First-principles data

According to MACE-MPA-0+D3(BJ) (machine-learned potential), Y3ScRh4Te4 (P-43m) has an energy of formation of -1.11 eV per atom.

At the PET-OMat-S (machine-learned potential) level, CuGe4 (P3_121) shows an energy of formation of 0.18 eV per atom.

At the r2SCAN level, La3Rh2AgIn3 (P-62m) shows an energy of formation of -0.71 eV per atom.

According to HSE06+D3(BJ), ordered Hf0.5Ti0.5SeTe (Cm) (remark: doubtful: it includes the strain energy of another functional's geometry) has an energy of formation of -1.12 eV per atom.

At the HSE06 level, LiAgHgSnS3Te (P1) shows an energy of formation of -0.51 eV per atom.

At the r2SCAN+D3(BJ) level, a sheet of Sb6SeTe8 (C2/m) (1 layer) shows an energy of formation of -0.09 eV per atom.

At the PET-OMat-S (machine-learned potential) level, Co4Pt3 (I4/mmm) shows an energy of formation of -0.06 eV per atom.

According to optB88-vdW, ZrNb2C3 (Immm) (remark: doubtful: it includes the strain energy of another functional's geometry) has an energy of formation of -0.80 eV per atom.

According to BEEF-vdW, CGe3 (Pmmn) has an energy of formation of 0.43 eV per atom.

According to LDA, TaRuCoZn (F-43m) (remark: doubtful: it includes the strain energy of another functional's geometry) has an energy of formation of -0.30 eV per atom.

According to r2SCAN, MnCo2Ni4Pt (Fmm2) has an energy of formation of -0.13 eV per atom.

According to r2SCAN, ordered Zn0.2Cd0.8S0.4Te0.6 (Cm) has an energy of formation of -0.62 eV per atom.